DFT results

According to DFT-HSE06, a C–Te defect pair (C(As)–Te(As)) in CuAu-I ordered InGaAs2 [P-4m2] (an ordered alloy) has a total spin moment for q = 0 of 0 Bohr magnetons.

At the DFT-r2SCAN level, the (10-10) surface of Zr5Sb3S [P63/mcm] (ending in Sb over Zr) shows a specific surface energy of 1.3 J m⁻².

According to DFT-HSE06, a Li-for-Hg substitution (Li(Hg)) in MgHgTe2 [I-42d] (remark: further charges may be stable) has a (+1/−1) charge transition level above the VBM of 0.11 eV and a (+1/−1) charge transition level below the CBM of 1.52 eV.

At the DFT-r2SCAN level, LiAlCl4(100) [P2_1/c] (outermost layer Cl, subsurface Li) shows a Cl surface-atom displacement along the outward normal, referenced to the slab center of 0.02 Å.

According to DFT-r2SCAN, the (01-12) surface of Ag2NiCr3Se8 [R-3m] (ending in 2 Se over NiCr) has a WF of 5.7 eV.

At the r2SCAN with HSE06 band edges level, a B-for-Si substitution (B(Si)) in Si(CN2)2 [Pn-3m] (in equilibrium with the phases into which the crystal would decompose) (remark: further charges may be stable; The perfect crystal gains by a distortion that a defect or a carrier set off in another calculation, so it is probably unstable at 0 K, and these numbers are for the undistorted form) shows a formation energy with the Fermi level at midgap of 1.16 eV.

At the r2SCAN with HSE06 band edges level, a Ti-for-Nb substitution (Ti(Nb)) in Sr2NbN3 [C2/c] shows a (+3/+2) charge transition level above the VBM of 0.42 eV and a (+3/+2) charge transition level below the CBM of 2.94 eV.

According to DFT-r2SCAN, a Sn–vacancy defect pair (Sn(In)–V(In)) in cubic In2O3 (remark: the host may rearrange around Sn_In–v_In(+1)) has a complex binding energy (positive if bound) for (Sn(In)–V(In))^+1 from Sn(In)^+1 + V(In)^0 of 0.44 eV.

At the DFT-r2SCAN level, Sr2Ca3Ag2(20-1) [C2/m] (outermost layer Sr, subsurface Ca) shows a WF of 2.5 eV.

At the r2SCAN with HSE06 band edges level, an Au-for-Si substitution (Au(Si)) in β-Si3N4 [P6_3/m] shows a (−2/−3) charge transition level above the VBM of 3.38 eV and a (−2/−3) charge transition level below the CBM of 2.39 eV.

According to DFT-r2SCAN, Cu5Cr2O10 [P-1] has a heat of formation of -1.2 eV/atom.

According to DFT-r2SCAN, Cr3C2(130) [Cmcm] (outermost layer Cr, subsurface C) has a WF of 4.7 eV.